compound  space group  functional  result
NaO2  Pnnm  DFT (r2SCAN)  maximum integrated spin magnetization within an atomic sphere 0.31 μB; total energy of the lowest non-AM ordering minus that of the lowest AM ordering -11 meV per magnetic atom
triclinic BrCl8K2  P-1  r2SCAN+rVV10  maximum integrated spin magnetization within an atomic sphere 0.17 μB
LiAgFeBr5  C2/c  r2SCAN+U+rVV10  maximum integrated spin magnetization within an atomic sphere 3.86 μB
trigonal CaIrO6Sn  P-31c  DFT (r2SCAN)  maximum integrated spin magnetization within an atomic sphere 1.10 μB
monoclinic MoNaO7P2  P2_1/c  r2SCAN+U  maximum integrated spin magnetization within an atomic sphere 1.73 μB; avg. spin splitting (VBM − 1 eV to VBM) 0.006 eV; average spin splitting in the lowest 1 eV of unoccupied states 0.018 eV; total energy of the lowest non-AM ordering minus that of the lowest AM ordering 0.2 meV per magnetic atom
monoclinic NH4NaMnP2O7·3H2O  Cc  r2SCAN+U  maximum integrated spin magnetization within an atomic sphere 4.28 μB; avg. spin splitting (VBM − 1 eV to VBM) 0.001 eV; average spin splitting in the lowest 1 eV of unoccupied states 0.006 eV; total energy of the lowest non-AM ordering minus that of the lowest AM ordering 0.0 meV per magnetic atom
orthorhombic NbNi3V  Cmcm  DFT (r2SCAN)  maximum integrated spin magnetization within an atomic sphere 0.30 μB
orthorhombic Fe2Se2Y7  Imm2  DFT (r2SCAN)  maximum integrated spin magnetization within an atomic sphere 2.52 μB; total energy of the lowest non-AM ordering minus that of the lowest AM ordering -10 meV per magnetic atom
tetragonal Ag4F5Pd  I4/m  DFT (r2SCAN)  maximum integrated spin magnetization within an atomic sphere 1.25 μB
V5Zn  Cmmm  DFT (r2SCAN)  maximum integrated spin magnetization within an atomic sphere 1.58 μB
tetragonal NiPt6Sc  P4/mmm  DFT (r2SCAN)  maximum integrated spin magnetization within an atomic sphere 1.22 μB
monoclinic Cl6LiRb2Ti  C2/m  r2SCAN+U+rVV10  maximum integrated spin magnetization within an atomic sphere 0.82 μB